Computed values

When an O atom (bonded to 3 Ga at 1.88 to 1.94 Å) in a-In-Ga-O (cation ratio In:Ga = 1:2) (defect-free, quenched sample 1) is calculated with LAK on r²SCAN geometries (remark: such values missed their lab check; a learned potential made the glass), the oxygen-17 quadrupolar coupling C_Q is 6.09 MHz.